First-principles data

| formula | symmetry | case | method | remark | defect formation energy [eV] |
|---|---|---|---|---|---|
| Hf6 Ir5 Rh1 | P1̄, no. 2 | neutral Ir-site vacancy (next to 8 Hf, 4 Ir and 2 Rh), 24-atom cell, μi = μi(pure element) | r²SCAN | - | 2.5 |
| B1 Ni1 | C2/c, no. 15 | neutral H interstitial, 32-atom cell, B-rich growth conditions | r²SCAN | - | 1.3 |
| YAlN2 | P-4m2 | neutral Al-on-Y antisite, 32-atom cell, from the pure elements | GGA-PBEsol | - | 0.0 |
| ScGa5Al2N8 | Cm | neutral N vacancy (site 4 of 8), 32-atom cell, from the pure elements | SCAN | doubtful: it includes the strain energy of another functional's geometry | 5.0 |